Calculated properties

orthorhombic PtSi (space group No. 62), ε_biaxial = -2%, strain plane (001) by LDA (VWN) => density of states within about 0.4 eV of the Fermi energy 0.252 states/eV per atom
Li3Mg3Ag2 (space group No. 38), Au on the Mg site (Au(Mg)) (site 1 of 2), Au doping level: 8.33% by vdW-DF-C09 => density of states within about 0.4 eV of the Fermi energy 0.349 states/eV per atom
Hf2CSn MAX phase by PW91 (remark: doubtful) => density of states within about 0.4 eV of the Fermi energy 0.363 states/eV per atom
ThSi2-type BaGe2 by optB88-vdW => density of states within about 0.4 eV of the Fermi energy 0.376 states/eV per atom
Al3InSb4 (space group No. 221) by RPBE (remark: doubtful) => density of states within about 0.4 eV of the Fermi energy 0.507 states/eV per atom
Y3ScCu4 (space group No. 229) by PBEsol => density of states within about 0.4 eV of the Fermi energy 0.736 states/eV per atom, shear modulus (VRH average) 37.39 GPa, modulus of elasticity (Hill average) 97.35 GPa, max. Γ phonon freq. (computed cell) 177.2 cm^-1, polycrystalline Poisson's ratio ν (Hill average) 0.302, longitudinal wave speed cL in a polycrystal 4.640 km s⁻¹
Ti2AlN (space group No. 194) by vdW-DF-C09 => density of states within about 0.4 eV of the Fermi energy 0.443 states/eV per atom
MoO2-type TcO2 by r2SCAN => density of states within about 0.4 eV of the Fermi energy 0.502 states/eV per atom
distorted 1T-NbTe2 by r2SCAN+D3(BJ) => density of states within about 0.4 eV of the Fermi energy 0.397 states/eV per atom
ZrSeTe (space group No. 156), neutral native Se interstitial (Se(i)), supercell of 27 atoms by LDA => density of states within about 0.4 eV of the Fermi energy 0.357 states/eV per atom
CuPt-ordered Ga2AsSb (space group R3m) by PBE (remark: doubtful) => density of states within about 0.4 eV of the Fermi energy 0.051 states/eV per atom
WMoGeSi3 (space group No. 99) by PBE+rVV10L => density of states within about 0.4 eV of the Fermi energy 0.154 states/eV per atom